- Sc2AlP3 [P-6m2]: PBEsol volume per atom 17.8 Å³/atom